DFT results

At the HISS level, the F_O-H_i associate in alpha-quartz SiO2 (net magnetization 1 μB (q = +1), 0 μB (q = 0)) (remark: one charge is never the lowest (negative U)) shows a mass-weighted structural difference ΔQ = (Σ m_i ΔR_i²)^½ between charge states +1 and 0 of 5.58 amu^½ Å and a largest atomic displacement between the +1 and 0 charge states of 0.78 Å.

At the r²SCAN-D4//ωB97X-D3(BJ) level, the gas-phase dissociation Hf(SiCl3)(NMe2)3 → Hf(SiCl3)(NMe2)2 + NMe2 (remark: not checked against measurements) shows a bond dissociation energy D_0 of 4.25 eV.